{"formula": "Cu6TiGeSe8", "sg": "I-4m2, #119", "case": "substitutional P impurity at the Se site (next to 3 Cu and 1 Ti), 1 in 16", "xc": "r2SCAN+SOC", "remark": "doubtful: it includes the strain energy of another functional's geometry", "substitution energy E_sub [eV]": 1.27}
{"formula": "Pd6Al5", "sg": "C2/m", "case": "Cu substituting for Pd (13-fold site), 1 in 18", "xc": "r2SCAN-L", "remark": "doubtful: it includes the strain energy of another functional's geometry", "substitution energy E_sub [eV]": 1.11}